DFT results

According to scalar-relativistic Hartree-Fock, an isolated Na⁰–Sn⁰ atom pair (lowest electronic state found, relative to the separate atoms) (remark: not checked against measurements) has a two-body interaction energy at 0.25 Å separation of 6115.8 eV, a two-body interaction energy at 0.3 Å separation of 4042.4 eV, a two-body interaction energy at 0.35 Å separation of 2823.7 eV, a two-body interaction energy at 0.4 Å separation of 2020.1 eV, a two-body interaction energy at 0.45 Å separation of 1458.0 eV and a two-body interaction energy at 0.5 Å separation of 1070.4 eV.
At the scalar-relativistic CCSD(T) level, an isolated pair of neutral Cu and Sr atoms (lowest electronic state found, relative to the separate atoms) (remark: not checked against measurements; less sure, as one determinant describes the pair poorly) shows a two-body interaction energy at 1.1 Å separation of 72.69 eV, a two-body interaction energy at 1.2 Å separation of 46.72 eV, a two-body interaction energy at 1.3 Å separation of 30.20 eV and a two-body interaction energy at 1.4 Å separation of 19.64 eV.
According to scalar-relativistic CCSD(T), an isolated Al⁰–S⁰ atom pair (lowest electronic state found, relative to the separate atoms) (remark: not checked against measurements) has a two-body interaction energy at 0.125 Å separation of 10569.0 eV, a two-body interaction energy at 0.15 Å separation of 7760.4 eV, a two-body interaction energy at 0.2 Å separation of 4524.9 eV, a two-body interaction energy at 0.25 Å separation of 2842.4 eV, a two-body interaction energy at 0.3 Å separation of 1907.0 eV and a two-body interaction energy at 0.35 Å separation of 1357.5 eV.
According to scalar-relativistic CCSD(T), an isolated pair of neutral Y and Zr atoms (lowest electronic state found, relative to the separate atoms) (remark: not checked against measurements) has a two-body interaction energy at 1 Å separation of 203.7 eV, a two-body interaction energy at 1.1 Å separation of 132.9 eV, a two-body interaction energy at 1.2 Å separation of 86.57 eV, a two-body interaction energy at 1.3 Å separation of 56.68 eV, a two-body interaction energy at 1.4 Å separation of 36.84 eV and a two-body interaction energy at 1.5 Å separation of 23.61 eV.
According to scalar-relativistic CCSD(T), an isolated V⁰–Zn⁰ atom pair (lowest electronic state found, relative to the separate atoms) (remark: not checked against measurements; less sure, as one determinant describes the pair poorly) has a two-body interaction energy at 1.4 Å separation of 16.59 eV.
According to scalar-relativistic ωB97M-V, an isolated pair of neutral Al and Xe atoms (lowest electronic state found, relative to the separate atoms) (remark: not checked against measurements) has a two-body interaction energy at 1.2 Å separation of 68.16 eV, a two-body interaction energy at 1.3 Å separation of 49.37 eV, a two-body interaction energy at 1.4 Å separation of 35.67 eV, a two-body interaction energy at 1.5 Å separation of 25.65 eV, a two-body interaction energy at 1.6 Å separation of 18.38 eV and a two-body interaction energy at 1.8 Å separation of 9.439 eV.
At the scalar-relativistic ωB97M-V level, an isolated Sc⁰–Tc⁰ atom pair (lowest electronic state found, relative to the separate atoms) (remark: not checked against measurements) shows a two-body interaction energy at 2 Å separation of -1.959 eV.
At the scalar-relativistic r²SCAN level, an isolated Ge⁰–Cd⁰ atom pair (lowest electronic state found, relative to the separate atoms) (remark: not checked against measurements; the basis may hold a barely bound electron too tightly) shows a two-body interaction energy at 0.35 Å separation of 6329.1 eV.
According to scalar-relativistic LDA, an isolated Mo⁰–Os⁰ atom pair (lowest electronic state found, relative to the separate atoms) (remark: not checked against measurements) has a two-body interaction energy at 0.35 Å separation of 10635.0 eV, a two-body interaction energy at 0.4 Å separation of 7288.5 eV, a two-body interaction energy at 0.45 Å separation of 5081.8 eV, a two-body interaction energy at 0.5 Å separation of 3583.7 eV, a two-body interaction energy at 0.6 Å separation of 1914.2 eV and a two-body interaction energy at 0.7 Å separation of 1095.5 eV.
At the scalar-relativistic CCSD(T) level, an isolated pair of neutral Cl and Sc atoms (lowest electronic state found, relative to the separate atoms) (remark: not checked against measurements) shows a two-body interaction energy at 1.6 Å separation of 3.272 eV, a two-body interaction energy at 1.8 Å separation of -1.785 eV and a two-body interaction energy at 2 Å separation of -3.855 eV.
According to scalar-relativistic LDA, an isolated pair of neutral Mg and Ru atoms (lowest electronic state found, relative to the separate atoms) (remark: not checked against measurements) has a two-body interaction energy at 0.5 Å separation of 1019.8 eV, a two-body interaction energy at 0.6 Å separation of 569.5 eV, a two-body interaction energy at 0.7 Å separation of 343.2 eV, a two-body interaction energy at 0.8 Å separation of 216.7 eV, a two-body interaction energy at 0.9 Å separation of 138.4 eV and a two-body interaction energy at 1 Å separation of 87.75 eV.
At the scalar-relativistic ωB97M-V level, an isolated H⁰–Sb⁰ atom pair (lowest electronic state found, relative to the separate atoms) (remark: not checked against measurements) shows a two-body interaction energy at 1.2 Å separation of 1.463 eV, a two-body interaction energy at 1.3 Å separation of -0.429 eV and a two-body interaction energy at 1.4 Å separation of -1.582 eV.
According to scalar-relativistic PBE0, an isolated K⁰–Ti⁰ atom pair (lowest electronic state found, relative to the separate atoms) (remark: not checked against measurements) has a two-body interaction energy at 1.8 Å separation of 3.911 eV, a two-body interaction energy at 2 Å separation of 1.860 eV, a two-body interaction energy at 2.2 Å separation of 0.870 eV, a two-body interaction energy at 2.4 Å separation of 0.295 eV, a two-body interaction energy at 2.6 Å separation of -0.082 eV and a two-body interaction energy at 2.8 Å separation of -0.326 eV.
According to scalar-relativistic PBE0, an isolated Ne⁰–Mg⁰ atom pair (lowest electronic state found, relative to the separate atoms) (remark: not checked against measurements) has a two-body interaction energy at 0.35 Å separation of 840.3 eV, a two-body interaction energy at 0.4 Å separation of 593.6 eV, a two-body interaction energy at 0.45 Å separation of 432.0 eV, a two-body interaction energy at 0.5 Å separation of 324.0 eV, a two-body interaction energy at 0.6 Å separation of 199.7 eV and a two-body interaction energy at 0.7 Å separation of 138.0 eV.
At the scalar-relativistic MP2 level, an isolated pair of neutral Al and Sr atoms (lowest electronic state found, relative to the separate atoms) (remark: not checked against measurements) shows a two-body interaction energy at 2 Å separation of 4.344 eV, a two-body interaction energy at 2.2 Å separation of 2.322 eV, a two-body interaction energy at 2.4 Å separation of 1.116 eV, a two-body interaction energy at 2.6 Å separation of 0.457 eV and a two-body interaction energy at 2.8 Å separation of 0.183 eV.
At the scalar-relativistic CCSD(T) level, an isolated pair of neutral Zr and Te atoms (lowest electronic state found, relative to the separate atoms) (remark: not checked against measurements; less sure, as one determinant describes the pair poorly) shows a two-body interaction energy at 1.4 Å separation of 54.29 eV.